DFT results

KNbO3 (P-1, #2)
functional: r2SCAN
bulk modulus: 46 GPa
experiment: KNbO3 (perovskite, Amm2): bulk modulus 138 GPa

V17Si40 (C2)
functional: r2SCAN
density ρ: 4.43 g/cm^3
ΔE vs. competing phases: 79 meV/atom
cohesive energy of the solid: 5.01 eV/atom
N(E_F): 0.53 per eV per atom